formula  space group  theory  m_e* [mₑ]
cubic CaY₂O₄  Fd3̄m  r2SCAN  0.73
trigonal InCrWO₆  P3̄1c  r2SCAN+U  1.20
triclinic C₁₂H₂₈N₁₂O₂  P1̄  r2SCAN+rVV10  21.00
orthorhombic K₇NbAs₄  Pmn2₁  r2SCAN+rVV10  3.80